DFT results

[DFT-r2SCAN] Cs₃Ag₂AuBi₂ in C2/m, no. 12: volume = 38.8 Å³ per atom